{"compound": "Al3InSb4", "space_group": "P-43m", "method": "HSE06", "remark": "doubtful: it includes the strain energy of another functional's geometry", "energy of mixing from InSb and AlSb in the F-43m structure [meV/atom]": 6.207}